[r²SCAN+rVV10] Sr7SnP6 in #72: elastic constant (C44) = 19.2 GPa, elastic constant (C55) = 20.0 GPa, elastic constant (C66) = 22.0 GPa